Crystal & Method & Remark & Thermodynamic threshold (T = 0 K) [eV] \\
\hline
the gas-phase dissociative ionization e⁻ + WBr → W + Br⁺ + 2 e⁻ & ωB97M-V//ωB97X-D3(BJ) & not checked against measurements; includes a large, rough spin-orbit shift; a ground state's spin is unsure & 15.30 \\
the gas-phase dissociative ionization e⁻ + TaFCl3 → TaFCl2 + Cl⁺ + 2 e⁻ & ωB97M-V//ωB97X-D3(BJ) & not checked against measurements; a ground state's spin is unsure; spin-contaminated & 17.18 \\